Simulation summary

NbGaO₄(001) (C2/m), film thickness 6.3 Å | optB88-vdW | ionization energy: 7.22 eV
MoS₂, nanosheet | PBE0@PBE | ionization energy: 6.43 eV
TeSe5 (C2), (100) surface, 15.8 Å film | GGA-PBEsol | ionization energy: 5.50 eV
MgZn2SeTe2 (Imm2), (010) surface, 6.4 Å film | GGA-PBE | ionization energy: 5.20 eV
ZrO₂, (010)-oriented slab, ca. 8 Å thick | revPBE | ionization energy: 3.54 eV
Sb₄Se₃Te₃ (Cm), nanosheet, 1L | r2SCAN+D3(BJ) (remark: doubtful) | ionization energy: 5.27 eV
BiSbSeTe₂ (R3m), nanosheet, 3L | PBE+D3(BJ) (remark: doubtful) | ionization energy: 4.93 eV
AlGaN₂(110) (P4/mmm), film thickness 4.1 Å | GGA-PBE | ionization energy: 4.38 eV
Nb₂O₅(010) (Pmmn), film thickness 6.4 Å | GGA-PBE | ionization energy: 5.75 eV; vs measured: Nb2O5 (phase not stated): ionisation energy 7.79 eV
CsI₃(001) (Pnma), film thickness 15.7 Å | HSE | ionization energy: 6.80 eV
rutile-type SiO₂(110), film thickness 8.9 Å | HSE06@PBE | ionization energy: 9.10 eV; vs measured: SiO2 (amorphous): ionisation energy 9.4 eV
MoWS₂Se₂ (Pm), nanosheet, 1L | r2SCAN+rVV10 (remark: doubtful) | ionization energy: 6.12 eV
TiGe₂O₆(001) (C2), film thickness 11.7 Å | LDA+U | ionization energy: 8.52 eV
AlGaCu₂O₄(010) (C2/m), film thickness 7.4 Å | GGA-PBE | ionization energy: 4.73 eV
MoWO₄ (Cm), nanosheet, 2L | HSE06@PBE | ionization energy: 6.73 eV
GeP (C2/m), nanosheet, 2L | PBE+D3 | ionization energy: 5.14 eV